Calculated properties

[PET-MAD-S 1.6 (machine-learned potential)] rhombohedral Rb5CuSbAs (R3m): lowest optical phonon at the zone centre (negative if imaginary) = 38.98 cm⁻¹